* trigonal GaAlN₂ (P3m1, #156): LDA calculated band gap 3.04 eV